Simulation summary

| Compound | System | Functional | Remark | Initial-state Bader charge of O (no core hole) [e] | q_Bader(O) with the core hole (hole charge included) [e] | Bader electrons gained by the adsorbate upon core-hole creation (overestimates the charge transfer) |
|---|---|---|---|---|---|---|
| a-SiO2 (4.1 OH/nm²) | O atom (in a molecule with no bond to the surface; bonded to 2 H; accepting an H bond from O, donating an H bond to O) of intact adsorbed H2O, coverage 0.69 per nm² | r2SCAN on r2SCAN+rVV10 geometries | one small patch, and a learned potential made the glass; the surface is metastable, as it has a lower form | -1.29 | -0.97 | 0.13 |